crystal  symmetry  system  theory  remark  result
PbBiFeHfO6  R3  (11-20) surface  r2SCAN+U  -  surface formation energy 0.90 J/m²
GdFeO3-type YTiO<sub>3</sub>  -  -  Boltzmann equation in r2SCAN+U  without scattering by spins  r2SCAN+U Boltzmann-transport phonon thermal conductivity anisotropy factor (highest/lowest direction) at T = 300 K 1.09; minimum over directions of the lattice thermal conductivity κ<sub>l</sub> at 300 K from Boltzmann transport using r2SCAN with a Hubbard U correction 5.83 W/(m·K); average κ<sub>lat</sub> (r2SCAN+U, 300 K) 6.03 W/(m·K)
Sb<sub>5</sub>Te<sub>4</sub>  P-3m1  -  r2SCAN+rVV10  -  ΔE<sub>f</sub> -0.04 eV atom⁻¹
β-barium orthotitanate  -  -  MPB, on r2SCAN with the gap of HSE06  -  short-wavelength limit of anomalous group-velocity dispersion in a waveguide 625 nm